Calculated properties

Compound	Space group	System	Theory	Result
Pt₉Pd₂Sb	No. 123	point defect Au_Pd, 1 in 8	PET-MAD-S 1.6 (machine-learned potential)	substitutional energy 0.26 eV
La₂Zr₃Zn₂	No. 160	-	vdW-DF-cx	density of states within about 0.2 eV of the Fermi energy 0.798 states/eV per atom
SrRu₂SiP(100) surface	No. 107	4.1 Å film	HSE06	calculated energy gap 0.00 eV
C49 HfSi₂	No. 63	point defect Pb_Si (next to 4 Hf and 4 Si), 5% Pb	r2SCAN	cell parameter a 3.692 angstrom; b 14.71 angstrom; unit-cell parameter c 3.667 angstrom; average of the 8 shortest interatomic distances from the doping site 2.823 angstrom; relative change in mean atomic volume 2.544 %